Computed values

formula	symmetry	theory	result
TaWAl	P-6m2	MACE-MPA-0 (machine-learned potential)	lowest zone-center optical phonon frequency (negative if imaginary) -121.8 cm⁻¹
Ag2GdZn9	P6_3/mmc	PBE+U	cell parameter a 5.262 Å; length of lattice vector c 16.60 Å